Within r2SCAN+rVV10, LiGdHg16Be2Se20(001) (P-4) is found to have a surface formation energy of 0.35 J/m².